Calculated properties

formula & system & functional & remark & result \\
\hline
GaN(0001) with Cl:Ga(top) = 3:4 & ligand transfer Cl* + H(Me2amd) → Me2amd* + HCl (Me2amd = N,N'-dimethylacetamidinate), which hands Me2amd to a top Ga atom (originally bonded to 3 N and 2 Cl), cell area 1.05 nm² & rev-vdW-DF2//r2SCAN+rVV10 & r2SCAN+rVV10 missed its lab check on barriers; a higher saddle may lie on the way; a lower path may exist; the polar slab has an unscreened field; the saddle may be that of another motion & ΔE‡ relative to the adsorbed state 1.70 eV; transition-state energy vs. reactants at infinite separation 1.28 eV; E$_a$,reverse relative to an intermediate 0.77 eV \\
ZnO:B (P6_3mc, N_B = 5.9×10²⁰ cm⁻³, substitutional on 1.39% of the Zn sublattice) & neutral dopants in a periodic supercell, undoped r2SCAN lattice parameters, without SOC & DFT-r2SCAN & not checked against measurements & number of conduction electrons per impurity atom 1 \\